Simulation summary

With MACE-MPA-0 (machine-learned potential), we obtain for Fe₃Rh₂Co₃Ga₂ in P4mm, No. 99 a lowest optical phonon at the zone centre (negative if imaginary) of 77.22 cm⁻¹. With r2SCAN meta-GGA, we obtain for HfCo₂ in Fd3̄m, No. 227 a lowest optical phonon at the zone centre (negative if imaginary) of 118.3 cm⁻¹. Calculations on WNb₃ in P4/mmm, No. 123 (+0.8% (100) biaxial strain) with PET-OMat-S (machine-learned potential) yield a lowest optical phonon at the zone centre (negative if imaginary) of 130.4 cm⁻¹. With PET-OMat-S (machine-learned potential), we obtain for FeCo2Ni in P4/mmm a lowest optical phonon at the zone centre (negative if imaginary) of 184.3 cm⁻¹. With PET-OMAD-S (machine-learned potential), we obtain for InAlSe₃ in R3̄, No. 148 a lowest optical phonon at the zone centre (negative if imaginary) of 57.20 cm⁻¹. Calculations on Ca2ScNbO6 in Pmm2 with MACE-MPA-0+D3(BJ) (machine-learned potential) yield a lowest optical phonon at the zone centre (negative if imaginary) of 54.92 cm⁻¹. With PBE+D3(BJ), we obtain for W₄Se₇Te in P3m1, No. 156 (-1.2% (0001) biaxial strain) a lowest optical phonon at the zone centre (negative if imaginary) of 18.27 cm⁻¹. Calculations on TiCoCu₂ in P4mm, No. 99 with EAM (force field) (remark: doubtful: it relaxed to a cell whose proportions differ from the given one's by over 8%) yield a lowest optical phonon at the zone centre (negative if imaginary) of 172.5 cm⁻¹. Calculations on BiInS3 in R3c with DFT (PBEsol) yield a lowest optical phonon at the zone centre (negative if imaginary) of 51.06 cm⁻¹. With DFT (PBEsol), we obtain for collapsed tetragonal CaFe₂As₂ (-2.4% (110) biaxial strain) a lowest optical phonon at the zone centre (negative if imaginary) of 159.2 cm⁻¹. With SevenNet-l3i5+D3(BJ) (machine-learned potential), we obtain for tetragonal BaTiO3 in P4mm a lowest optical phonon at the zone centre (negative if imaginary) of -127.6 cm⁻¹. With PET-MAD-S 1.6+D3(BJ) (machine-learned potential), we obtain for 2H-WSSe ([11̄00]–[112̄0] shear strain: +4.5%) a lowest optical phonon at the zone centre (negative if imaginary) of 15.43 cm⁻¹.